Calculated properties

## Al₂Fe₈Si(0 0 1) surface (space group #12), 15.8 Å thin film
PBEsol results
mean distance to the nearest neighbour: 2.355 Å
distance between the film's outermost nuclei: 14.98 Å
shortest distance between two atoms: 2.281 Å

## CuScOS(11-20) surface (space group #166), 5.4 Å thin film
HSE06 results
mean distance to the nearest neighbour: 2.142 Å
distance between the film's outermost nuclei: 4.145 Å
shortest distance between two atoms: 1.993 Å

## ordered InP₀.₇₅Sb₀.₂₅(11-20) surface (space group #160), 10.7 Å thin film
r²SCAN results
mean distance to the nearest neighbour: 2.575 Å
distance between the film's outermost nuclei: 9.882 Å
shortest distance between two atoms: 2.510 Å

## AlAu(1 0 0) surface (space group #62), 15.5 Å thin film
r²SCAN results
mean distance to the nearest neighbour: 2.565 Å
distance between the film's outermost nuclei: 14.12 Å
shortest distance between two atoms: 2.503 Å